With DD-RSH-CAM, we obtain for Zn2GaNO2 (Cmc21) a theoretical largest spacing between adjacent energy levels near the Fermi level of 3.602 eV and a theoretical electronic gap between occupied and empty levels of 3.602 eV.